LaNi2SnP(100) surface (#129), 4.3-Å-thick slab by r2SCAN meta-GGA => avg. NN distance rNN 2.488 angstrom, distance between the top and bottom atomic planes of the slab 2.544 angstrom, minimum atomic pair distance r_min 2.297 angstrom
BaRh2In(11-20) surface (#166), 6.9-Å-thick slab by r2SCAN meta-GGA => avg. NN distance rNN 2.657 angstrom, distance between the top and bottom atomic planes of the slab 5.057 angstrom, minimum atomic pair distance r_min 2.467 angstrom